Ba8Zn3HgO12 (P1) by r2SCAN -> excess enthalpy over a mechanical mixture of C2/c Ba2ZnO3 and C2/c Ba2HgO3 5.554 meV atom⁻¹